First-principles data

low-cristobalite SiO₂(101) carrying 4.9 single silanol (≡Si–OH) sites per nm², etch step (*NH)2(*O)SiF + HF(g) + H2O(g) → (*NH)2SiF2 + *OH + H2O(g) (HF breaking the Si-O back bond, with H2O as the proton's relay; NH in place of two of the site's O neighbours), 1.63 nm² cell; rev-vdW-DF2//r²SCAN+rVV10 (remark: r2SCAN+rVV10 missed its lab check on barriers; a lower path may exist); barrier height ΔE‡ above the adsorbed pre-reaction complex: 1.90 eV; transition-state energy minus the sum of the isolated reactant energies: 0.65 eV; backward activation energy Ea,b (adsorbed products as reference): 1.40 eV